{"compound": "Mg3ZnSe4", "space_group": "P-43m", "method": "rev-vdW-DF2", "electron effective mass [m_0]": 0.15}
{"compound": "BiSbTeSe2", "system": "2D form", "method": "RPBE", "remark": "doubtful", "VBM depth below vacuum [eV]": 5.45}